Computed values

PBEsol run on Ba₂SrCaO₄ [P2/m, no. 10], +5.4% shear deformation between [100] and [010] finished: calculated band gap = 2.2 eV
r2SCAN run on Rb₂AuCl [Cmcm, no. 63], +2.4% [010] uniaxial strain, lateral dimensions fixed finished: calculated band gap = 0.7 eV
N12 run on Cd3HgS2Te2 [P3m1], +2% uniaxial strain along [0001] finished: calculated band gap = 0.0 eV
DD-r2SCANH run on K₃RbGe₂As₄ [Cm, no. 8], -1% [100] uniaxial strain finished: calculated band gap = 2.0 eV
LDA run on elemental gallium-III finished: calculated band gap = 0.0 eV; vs lab value: Ga (Cmce): band gap = 0 eV (a metal, no gap)
HSEsol run on 10H-carborundum [P3m1, no. 156], at a pressure of 16 GPa finished: calculated band gap = 2.9 eV; vs lab value: SiC (4H, P63mc) at ambient pressure: band gap = 3.2 eV (298 K)
HSE06 run on wurtzite aluminum monophosphide, at a pressure of 3 GPa finished: calculated band gap = 2.7 eV; vs lab value: AlP (phase not stated) at ambient pressure: band gap = 2.5 eV (indirect, at low temperature)
HSE03 run on CdHgS2 [P-4m2] finished: calculated band gap = 1.0 eV